r2SCAN on HSE06 geometries predicts that the S–As complex (S_Si–As_Si) in diamond cubic elemental silicon in Fd3̄m, #227 (charge 0, spin 1/2, about Cs symmetry, nucleus: Si with 4 Si at 2.35 to 2.37 Å, 3.75 Å from the atom with the most spin, mean of 2 alike) (remark: the cell is far too small for this state; the isotropic part lacks core polarization) has an A_iso(²⁹Si) of -18.1 MHz and an anisotropic HF interaction constant b for ²⁹Si (defined by A∥ = a + 2b) of -0.95 MHz.
DD-PBE0 on HSE06 geometries predicts that the F–Be complex (Fᵢ–Be_Si) in 4H-carborundum (4H polytype, charge 0, spin 1/2, on the hexagonal site of Si, about Cs symmetry, nucleus: Si with 4 C at 1.84 to 1.89 Å, 1.84 Å from the atom with the most spin) (remark: the isotropic part lacks core polarization) has an A_iso(²⁹Si) of 25.7 MHz and an anisotropic HF interaction constant b for ²⁹Si (defined by A∥ = a + 2b) of 0.88 MHz.
PBEsol on HSE06 geometries gives the S–F complex (S_O–F_O) in α-quartz silicon dioxide (charge 0, spin 1/2, about C1 symmetry, nucleus: Si with 2 O at 1.62 to 1.64 Å and 1 S at 2.11 Å, with the most spin) (remark: this charge is never the stable one; the isotropic part lacks core polarization) an A_iso(²⁹Si) of -1015 MHz and an anisotropic HF interaction constant b for ²⁹Si (defined by A∥ = a + 2b) of -54.4 MHz.